Computed values

| Formula | System | Functional | Remark | Surface segregation energy from a substitutional site in bulk Cu, solute left at its as-cleaved site (negative if bound) [eV] |
|---|---|---|---|---|
| Bi at the Σ5 (310)[001] symmetric tilt grain boundary in fcc Cu | one solute atom per 0.81 nm² | r²SCAN | not checked against measurements | -2.83 |